{"formula": "amorphous Si3N4, surface groups: 4.3 NH2/nm² + 4.3 NH/nm²", "case": "reaction Mo(CO)6 → Mo(CO)5* + CO at a full inhibitor layer of butanal (bound by butanal → C4H8O*; 0.9 per nm²), 1.16 nm² cell, gas at 10 Pa", "xc": "transition-state theory on ωB97M-V//r2SCAN+rVV10", "remark": "not checked against measurements; its edge-sharing tetrahedra may be unusually reactive; one patch of a glass that a learned potential made; the slab has a lower form; with estimated vibrations", "log10 of net reaction events per site per second at 150 °C, disregarding competing reactions": -7.6, "log10 of net reaction events per site per second at 250 °C, disregarding competing reactions": -6.3, "log10 of net reaction events per site per second at 350 °C, disregarding competing reactions": -5.3}
{"formula": "clean Ru(0001) surface", "case": "reaction Hf(OtBu)4 → Hf(OtBu)3* + OtBu* (Hf(OtBu)4 = tetrakis(tert-butoxo)hafnium) at a full inhibitor layer of (dimethylamino)trimethylsilane (bound by SiMe3(NMe2) → SiC5H14N* + ½ H2; 1.9 per nm²), 1.57 nm² cell, gas at 10 Pa", "xc": "transition-state theory on rev-vdW-DF2//r2SCAN+rVV10", "remark": "not checked against measurements; from a constrained structure, not a true saddle; the final products' energy is unknown; the inhibitors move aside, over an unknown barrier; with estimated vibrations", "log10 of net reaction events per site per second at 150 °C, disregarding competing reactions": -37.2, "log10 of net reaction events per site per second at 250 °C, disregarding competing reactions": -31.1, "log10 of net reaction events per site per second at 350 °C, disregarding competing reactions": -26.9}
{"formula": "bare TiSi2 (C54) (001)", "case": "reaction H2 → H* + H*, 1.57 nm² cell, gas at 10 Pa", "xc": "transition-state theory on rev-vdW-DF2//r2SCAN+rVV10", "remark": "r2SCAN+rVV10 missed its lab check on barriers; assumes that the H is carried off; the slab has a lower form", "log10 of net reaction events per site per second at 150 °C, disregarding competing reactions": 2.8, "log10 of net reaction events per site per second at 250 °C, disregarding competing reactions": 2.8, "log10 of net reaction events per site per second at 350 °C, disregarding competing reactions": 2.8, "log10 of net reaction events per site per second at 450 °C, disregarding competing reactions": 2.8}
{"formula": "hydroxylated (0001) surface of hexagonal La2O3 with 10.0 OH groups per nm²", "case": "reaction O-H* + HfCl4 → O-HfCl3* + HCl, 1.20 nm² cell, gas at 10 Pa", "xc": "transition-state theory on r2SCAN+rVV10", "remark": "this method missed its lab check on sticking probabilities; a higher saddle may lie on the way; includes a rearrangement of the surface; other bonds change too; the saddle may be that of another motion; the slab has a lower form; the surface has many forms, and lower ones may exist; with estimated vibrations", "log10 of net reaction events per site per second at 150 °C, disregarding competing reactions": -3.5, "log10 of net reaction events per site per second at 250 °C, disregarding competing reactions": -0.4, "log10 of net reaction events per site per second at 350 °C, disregarding competing reactions": 1.7, "log10 of net reaction events per site per second at 450 °C, disregarding competing reactions": 3.2}
{"formula": "amorphous SiO2 with 4.1 OH/nm²", "case": "reaction O-H* + HfCp(OMe)3 → O-Hf(C5H5)(OMe)2* + MeOH (HfCp(OMe)3 = (cyclopentadienyl)trimethoxohafnium) at a full inhibitor layer of (dimethylamino)trimethylsilane (bound by SiMe3(NMe2) + H* → SiC3H9* + C2H7N; 2.8 per nm²), 1.45 nm² cell, gas at 10 Pa", "xc": "transition-state theory on ωB97M-V//r2SCAN+rVV10", "remark": "not checked against measurements; one patch of a glass that a learned potential made; the slab has a lower form; with estimated vibrations", "log10 of net reaction events per site per second at 150 °C, disregarding competing reactions": -12.6, "log10 of net reaction events per site per second at 250 °C, disregarding competing reactions": -11.6, "log10 of net reaction events per site per second at 350 °C, disregarding competing reactions": -10.9}
{"formula": "pristine (100) surface of TiN", "case": "reaction Ru(dmbd)(CO)3 → Ru(CO)3* + dmbd* (Ru(dmbd)(CO)3 = tricarbonyl(2,3-dimethylbutadiene)ruthenium) at a full inhibitor layer of acetic acid (bound by AcOH → C2H3O2* + ½ H2; 5.6 per nm²), 1.78 nm² cell, gas at 10 Pa", "xc": "transition-state theory on optB88-vdW//r2SCAN+rVV10", "remark": "not checked against measurements; from a constrained structure, not a true saddle; its electronic state is in doubt; the final products' energy is unknown; with estimated vibrations", "log10 of net reaction events per site per second at 150 °C, disregarding competing reactions": -46.8, "log10 of net reaction events per site per second at 250 °C, disregarding competing reactions": -38.5, "log10 of net reaction events per site per second at 350 °C, disregarding competing reactions": -32.9}
{"formula": "amorphous HfO2 with 6.7 OH per nm²", "case": "reaction WCl5 → WCl4* + Cl*, 1.19 nm² cell, gas at 10 Pa", "xc": "transition-state theory on ωB97M-V//r2SCAN+rVV10", "remark": "r2SCAN+rVV10 missed its lab check on sticking probabilities; a higher saddle may lie on the way; includes a rearrangement of the surface; one patch of a glass that a learned potential made; other bonds change too; the product can fall back, so it assumes a further step that takes 1 s", "log10 of net reaction events per site per second at 150 °C, disregarding competing reactions": 4.1, "log10 of net reaction events per site per second at 250 °C, disregarding competing reactions": 4.1, "log10 of net reaction events per site per second at 350 °C, disregarding competing reactions": 3.9, "log10 of net reaction events per site per second at 450 °C, disregarding competing reactions": 3.6}
{"formula": "amorphous Al2O3 with 7.2 OH per nm²", "case": "reaction O-H* + MoO2Cl2 → O-MoO2Cl* + HCl at a full inhibitor layer of butyl(dimethylamino)dimethylsilane (bound by SiMe2(nBu)(NMe2) + H* → SiC6H15* + C2H7N; 2.7 per nm²), less one molecule per cell,, 1.11 nm² cell, gas at 10 Pa", "xc": "transition-state theory on ωB97M-V//r2SCAN+rVV10", "remark": "not checked against measurements; one patch of a glass that a learned potential made; the reference layer relaxed to a lower form; the slab has a lower form; with estimated vibrations", "log10 of net reaction events per site per second at 250 °C, disregarding competing reactions": 0.5, "log10 of net reaction events per site per second at 400 °C, disregarding competing reactions": 0.1, "log10 of net reaction events per site per second at 550 °C, disregarding competing reactions": -0.1}
{"formula": "bare Cu(111)", "case": "reaction [C4H9S]* + HfCp2Cl2 → Cl* + [C4H9S]Hf(C5H5)2Cl (HfCp2Cl2 = dichlorobis(cyclopentadienyl)hafnium) at a full inhibitor layer of butanethiol (bound by BuSH → C4H9S* + ½ H2; 6.1 per nm²), less one molecule per cell,, 1.48 nm² cell, gas at 10 Pa", "xc": "transition-state theory on r2SCAN+rVV10", "remark": "not checked against measurements; an inhibitor lifts off the surface, over an unknown barrier; from a constrained structure, not a true saddle; the final products' energy is unknown; with estimated vibrations", "log10 of net reaction events per site per second at 150 °C, disregarding competing reactions": -33.2, "log10 of net reaction events per site per second at 250 °C, disregarding competing reactions": -27.1, "log10 of net reaction events per site per second at 350 °C, disregarding competing reactions": -22.9}
{"formula": "Si0.5Ge0.5(100)-(2×1) slab with one H adsorbed on each atom of the surface dimers", "case": "reaction PH3 → PH2* + H* (opening one of the surface's Si-Ge bonds), 1.22 nm² cell, gas at 10 Pa", "xc": "transition-state theory on rev-vdW-DF2//r2SCAN+rVV10", "remark": "this method missed its lab check on sticking probabilities; one random arrangement of the alloy; the product can fall back, so it assumes a further step that takes 1 s", "log10 of net reaction events per site per second at 150 °C, disregarding competing reactions": -14.8, "log10 of net reaction events per site per second at 250 °C, disregarding competing reactions": -11.8, "log10 of net reaction events per site per second at 350 °C, disregarding competing reactions": -10.0, "log10 of net reaction events per site per second at 450 °C, disregarding competing reactions": -9.9}
{"formula": "bare Co(0001)", "case": "reaction Ru(EtCp)2 → C14H17Ru* + H* (by C-H scission; Ru(EtCp)2 = bis(ethylcyclopentadienyl)ruthenium) at a full inhibitor layer of bis(dimethylamino)dimethylsilane (bound by SiMe2(NMe2)2 → SiC6H17N2* + ½ H2; 0.7 per nm²), 1.47 nm² cell, gas at 10 Pa", "xc": "transition-state theory on optB88-vdW//r2SCAN+rVV10", "remark": "not checked against measurements; no path to this product was searched; the inhibitors move aside, over an unknown barrier; with estimated vibrations", "log10 of net reaction events per site per second at 150 °C, disregarding competing reactions": 4.2, "log10 of net reaction events per site per second at 250 °C, disregarding competing reactions": 4.1, "log10 of net reaction events per site per second at 350 °C, disregarding competing reactions": 4.1}
{"formula": "wurtzite-type CoO(0001) surface with a bridging OH coverage of 5.7 nm⁻² (model of the native oxide of Co)", "case": "reaction H2 → H* + H*, 1.40 nm² cell, gas at 10 Pa", "xc": "transition-state theory on rev-vdW-DF2//r2SCAN+rVV10", "remark": "r2SCAN+rVV10 missed its lab check on barriers; the product can fall back, so it assumes a further step that takes 1 s; this method nearly closes the oxide's gap; with estimated vibrations", "log10 of net reaction events per site per second at 150 °C, disregarding competing reactions": -8.4, "log10 of net reaction events per site per second at 250 °C, disregarding competing reactions": -8.7, "log10 of net reaction events per site per second at 350 °C, disregarding competing reactions": -9.0, "log10 of net reaction events per site per second at 450 °C, disregarding competing reactions": -9.1}
{"formula": "amorphous Ta2O5 with 4.7 OH/nm²", "case": "reaction O-[C3H9Si]* + MoCl5 → O-MoCl4* + [C3H9Si]Cl at a full inhibitor layer of (dimethylamino)trimethylsilane (bound by SiMe3(NMe2) + H* → SiC3H9* + C2H7N; 3.9 per nm²), less one molecule per cell,, 1.27 nm² cell, gas at 10 Pa", "xc": "transition-state theory on optB88-vdW//r2SCAN+rVV10", "remark": "not checked against measurements; one patch of a glass that a learned potential made; the slab has a lower form; with estimated vibrations", "log10 of net reaction events per site per second at 250 °C, disregarding competing reactions": -18.2, "log10 of net reaction events per site per second at 400 °C, disregarding competing reactions": -14.1, "log10 of net reaction events per site per second at 550 °C, disregarding competing reactions": -11.5}
{"formula": "clean W(110) surface", "case": "reaction Ru(EtCp)2 → Ru(EtCp)* + EtCp* (Ru(EtCp)2 = bis(ethylcyclopentadienyl)ruthenium) at a full inhibitor layer of acetylacetone (enol) (bound by Hacac → C5H7O2* + ½ H2; 2.7 per nm²), 1.48 nm² cell, gas at 10 Pa", "xc": "transition-state theory on optB88-vdW//r2SCAN+rVV10", "remark": "not checked against measurements; a structure isn't fully relaxed; from a constrained structure, not a true saddle; the final products' energy is unknown; the inhibitors move aside, over an unknown barrier; with estimated vibrations", "log10 of net reaction events per site per second at 150 °C, disregarding competing reactions": -52.9, "log10 of net reaction events per site per second at 250 °C, disregarding competing reactions": -43.1, "log10 of net reaction events per site per second at 350 °C, disregarding competing reactions": -36.5}